BeSe2Zn (space group I-42d)
functional: DFT-r2SCAN
remark: signs depend on the cell's orientation
piezoelectric stress coefficient (e14): -0.08 C/m²
piezoelectric stress coefficient (e36): -0.11 C/m²

Ca4AsNSe (space group I4mm)
functional: DFT-r2SCAN
largest longitudinal e: 0.79 C/m²
largest longitudinal d: 9.1 pC/N
largest shear d: 9.5 pC/N
size of hydrostatic d: 0.7 pC/N
largest longitudinal g: 64.3 mV m/N
largest thickness coupling k2: 3.9 %

Ta3W (space group Immm)
functional: PBEsol+SOC
plasma energy: 6.8 eV
root mean square Fermi speed: 0.57 ×10⁶ m/s
coupling weighted logarithmic mean phonon energy: 15 meV
coupling weighted root mean square phonon energy: 16 meV
lambda times mean square phonon energy: 140 meV²
phonon energy below which half of lambda lies: 16 meV

P4Si2Sr3 (space group C2/c)
functional: r2SCAN and r2SCAN+rVV10
electronic permittivity: 7.70
ionic permittivity: 6.36
refractive index: 2.77
birefringence: 0.132
reflectance below the gap: 0.221
electronic polarisability: 36.8 Å³ per formula unit

Ga2SSeTe (space group Cc)
functional: r2SCAN and r2SCAN+rVV10
remark: signs depend on the cell's orientation
Pockels coefficient (r21): 0.71 pm/V
Pockels coefficient (r53): 0.66 pm/V
Pockels coefficient (r62): 0.53 pm/V
Pockels coefficient (r31): -0.40 pm/V

Cl2NbSe2 (space group P-1), temp. 600 K
functional: r2SCAN+rVV10
lattice thermal conductivity within one 100 nm grain (a): 1.9 W/(m K)
lattice thermal conductivity within one 100 nm grain (b): 2.6 W/(m K)
lattice thermal conductivity within one 100 nm grain (c): 0.70 W/(m K)

BaCdFP (space group P4/nmm), temp. 300 K
functional: DFT-r2SCAN
lattice thermal conductivity within one 100 nm grain (a): 3.5 W/(m K)
lattice thermal conductivity within one 100 nm grain (b): 3.5 W/(m K)
lattice thermal conductivity within one 100 nm grain (c): 1.6 W/(m K)

YPt2B2C (space group I4/mmm)
functional: PBEsol+SOC
plasma energy: 4.8 eV
root mean square Fermi speed: 0.49 ×10⁶ m/s
coupling weighted logarithmic mean phonon energy: 18 meV
coupling weighted root mean square phonon energy: 36 meV
lambda times mean square phonon energy: 1600 meV²
phonon energy below which half of lambda lies: 13 meV

EuI2 (space group Pnma)
functional: DFT-HSE06
electronic permittivity: 3.95
refractive index: 1.99
birefringence: 0.042
reflectance below the gap: 0.109
electronic polarisability: 14.4 Å³ per formula unit

pseudocubic Si3P4 (space group P-43m), at 300 K
functional: DFT-r2SCAN
frequency below which heat is carried (50%): 102 cm-1
frequency below which heat is carried (90%): 202 cm-1

PtSSe (space group C2/m), temp. 600 K
functional: r2SCAN+rVV10
frequency below which heat is carried (50%): 63 cm-1
frequency below which heat is carried (90%): 121 cm-1

InNaSe2 (space group R-3m), hole carriers
functional: r2SCAN+SOC
Seebeck coefficient at 600 K (doping 1e+18 per cm³): 754 μV/K
Seebeck coefficient at 600 K (doping 1e+19 per cm³): 556 μV/K
Seebeck coefficient at 600 K (doping 1e+20 per cm³): 359 μV/K
Seebeck coefficient at 600 K (doping 1e+21 per cm³): 169 μV/K

KLi2BO3 (space group Pnma)
functional: DFT-r2SCAN
highest polar longitudinal frequency: 1396 cm-1

Ba2BiO6Yb (space group R-3)
functional: DFT-r2SCAN
volume: 15.6 Å³ per atom

AuGaHf (space group P-6m2)
functional: HSE06+SOC
undoped Seebeck coefficient (a, 300 K): -6 μV/K
undoped Seebeck coefficient (a, 600 K): -2 μV/K
undoped Seebeck coefficient (a, 900 K): 4 μV/K
undoped Seebeck coefficient (c, 300 K): -42 μV/K
undoped Seebeck coefficient (c, 600 K): -61 μV/K
undoped Seebeck coefficient (c, 900 K): -70 μV/K

CaCl2 (space group P42/mnm), electrons
functional: HSE06+SOC
Seebeck coefficient at 900 K (doping 1e+18 per cm³): -673 μV/K
Seebeck coefficient at 900 K (doping 1e+19 per cm³): -476 μV/K
Seebeck coefficient at 900 K (doping 1e+20 per cm³): -284 μV/K
Seebeck coefficient at 900 K (doping 1e+21 per cm³): -138 μV/K

BaP3 (space group P21/c), conduction-band electrons
functional: r2SCAN+SOC
Seebeck coefficient at 300 K (doping 1e+18 per cm³): -646 μV/K
Seebeck coefficient at 300 K (doping 1e+19 per cm³): -448 μV/K
Seebeck coefficient at 300 K (doping 1e+20 per cm³): -257 μV/K
Seebeck coefficient at 300 K (doping 1e+21 per cm³): -93 μV/K

BaCa3Ge2 (space group Pmc21), temp. 300 K
functional: DFT-r2SCAN
frequency below which heat is carried in 100 nm grains (50%): 43 cm-1
frequency below which heat is carried in 100 nm grains (90%): 131 cm-1

Ba2N3Nb (space group C2/c), temp. 300 K
functional: DFT-r2SCAN
cubic forces at classical thermal displacements percent of harmonic: 15
four phonon percent of heat carrying phonons scattering: 9
tunnelling percent of conductivity: 17

ferroselite (FeSe2)
functional: DFT-r2SCAN
rms displacement at 298 K (Fe, a): 0.056 Å
rms displacement at 298 K (Fe, b): 0.054 Å
rms displacement at 298 K (Fe, c): 0.058 Å
rms displacement at 298 K (Se, a): 0.060 Å
rms displacement at 298 K (Se, b): 0.057 Å
rms displacement at 298 K (Se, c): 0.060 Å

Cl4OsSc4 (space group C2/c), hole carriers
functional: r2SCAN+SOC
remark: The undoped crystal's own electrons and holes change the coefficient by 10 μV/K or more up to 10¹⁸ per cm³ at 600 K and up to 10²⁰ at 900 K, and the second set's often at heavier doping and lower temperature too. Those values hang on the gap, and on giving electrons and holes the same relaxation time. r2SCAN usually makes a gap too narrow. HSE06 gives these bands a gap of 1.30 eV
Seebeck coefficient at 600 K (doping 1e+18 per cm³): 501 μV/K
Seebeck coefficient at 600 K (doping 1e+19 per cm³): 531 μV/K
Seebeck coefficient at 600 K (doping 1e+20 per cm³): 338 μV/K
Seebeck coefficient at 600 K (doping 1e+21 per cm³): 142 μV/K

Ag2CdSiTe3Se (space group Cm)
functional: r2SCAN+rVV10 and r2SCAN
strongest infrared line: 380 cm-1
strongest infrared line's intensity: 323 km/mol
total infrared intensity: 1299 km/mol
highest polar longitudinal frequency: 390 cm-1

GaO4ScZn (space group R3m)
functional: DFT-r2SCAN
remark: signs depend on the cell's orientation
electrons' part of the Pockels coefficient (r33): 0.27 pm/V
electrons' part of the Pockels coefficient (r22): 0.26 pm/V
electrons' part of the Pockels coefficient (r51): 0.04 pm/V
electrons' part of the Pockels coefficient (r13): 0.03 pm/V

Ruddlesden–Popper Nd2O5S2Ti2, conduction-band electrons
functional: DFT-HSE06
Seebeck coefficient at 600 K (doping 1e+18 per cm³): -628 μV/K
Seebeck coefficient at 600 K (doping 1e+19 per cm³): -430 μV/K
Seebeck coefficient at 600 K (doping 1e+20 per cm³): -233 μV/K
Seebeck coefficient at 600 K (doping 1e+21 per cm³): -59 μV/K

BaSn (space group Cmcm)
functional: PBEsol+SOC
resistivity at 300 K (a): 70 μΩ cm
resistivity at 300 K (b): 230 μΩ cm
resistivity at 300 K (c): 39 μΩ cm

MoO6SbSr (space group P-31c)
functional: r2SCAN+U
mean phonon frequency (Sr): 115 cm-1
mean phonon frequency (Mo): 252 cm-1
mean phonon frequency (Sb): 225 cm-1
mean phonon frequency (O): 437 cm-1

CaCuMg30O32 (space group P4/mmm)
functional: DFT-r2SCAN
rms displacement at 298 K (O, c): 0.063 Å
rms displacement at 298 K (O, perpendicular to c): 0.065 Å

Bi2LaO7Ta (space group Imma)
functional: DFT-r2SCAN
remark: has imaginary modes; without LO-TO splitting
highest zone-center phonon frequency: 889 cm⁻¹

NTi2Zn (space group P63/mmc)
functional: DFT-r2SCAN
mean linear thermal expansion (100 K): 4.2 ppm/K
mean linear thermal expansion (200 K): 7.0 ppm/K
mean linear thermal expansion (300 K): 8.2 ppm/K
mean linear thermal expansion (400 K): 8.8 ppm/K
mean linear thermal expansion (500 K): 9.1 ppm/K
mean linear thermal expansion (700 K): 9.4 ppm/K

CuGaSeTe (space group Cc)
functional: r2SCAN and r2SCAN+rVV10
electronic permittivity: 10.6
ionic permittivity: 2.14
refractive index: 3.26
birefringence: 0.083
reflectance below the gap: 0.282
electronic polarisability: 17.6 Å³ per formula unit

As3Ru2Sb (space group Pm), hole carriers
functional: r2SCAN+SOC
remark: The undoped crystal's own electrons and holes change the coefficient by 10 μV/K or more up to 10¹⁹ per cm³ at 600 K and up to 10²⁰ at 900 K, and the second set's often at heavier doping and lower temperature too. Those values hang on the gap, and on giving electrons and holes the same relaxation time. r2SCAN usually makes a gap too narrow. HSE06 gives these bands a gap of 0.64 eV
Seebeck coefficient at 300 K (doping 1e+18 per cm³): 527 μV/K
Seebeck coefficient at 300 K (doping 1e+19 per cm³): 343 μV/K
Seebeck coefficient at 300 K (doping 1e+20 per cm³): 178 μV/K
Seebeck coefficient at 300 K (doping 1e+21 per cm³): 63 μV/K

CdInPSe (space group R3m)
functional: r2SCAN+rVV10
isochoric specific heat at 298 K: 0.276 J/(g K)